Calculated properties

formula & space group & method & volume [Å3/atom] \\
\hline
Al2S2Se & I41md & DFT (r2SCAN) & 24.6 \\